formula, system, method, remark, O K-edge absorption onset at a cross section of 0.25 Mb [eV], O K-edge XAS centroid (528–548 eV) [eV], location of the 1st of 2 maxima in the O K-edge absorption cross-section [eV], position of the 2nd of 2 oxygen K-edge absorption peaks [eV]
low-density non-crystalline InGaZnO4 (mass density 5.24 g/cm³), "O atom (of a hydroxyl; neighbours Zn at 1.90 Å (which has 4 O), In at 2.14 Å (5 O); H at 0.972 Å; 0.97 Å from the defect) at interstitial H (charge +1; as a hydroxyl; nearest metals Zn at 2.5 Å, In at 2.7 Å, Zn at 3.0 Å, Zn at 3.1 Å and Ga at 3.4 Å), 1 eV broadening, energies calibrated against the measured ZnO peak", r2SCAN with half a core hole, such values missed their lab check; a learned potential made the glass; includes a lasting rearrangement of the glass, 533.45, 539.97, 538.5, 544.8